Q: What does r2SCAN+rVV10 give for the (10-12) surface plane of SrCuBi (No. 194)?
A: The surface energy γ is 0.8 J/m².

Task: estimate the r2SCAN+rVV10 result for brannerite-type thorium titanate.
Answer: DOS effective mass of electrons mde 3.60 m_0, electron effective mass in the lightest direction 1.33 m_0, maximum directional electron effective mass 31.58 m_0, splitting between the lowest and next conduction bands at the conduction band minimum 0.40 eV, hole DOS mass 4.18 m_0 and mh* along the lightest direction 1.02 m_0

Q: What does DFT (r2SCAN) give for orthorhombic Ni3Sb?
A: The net magnetic moment μ is 0.0 Bohr magnetons per atom.

Task: estimate the DFT-PBEsol result for +2.5% strained Si(111) with a mixed 2:1 CH3/H termination.
Answer: grafting energy E_graft 0.230 eV per site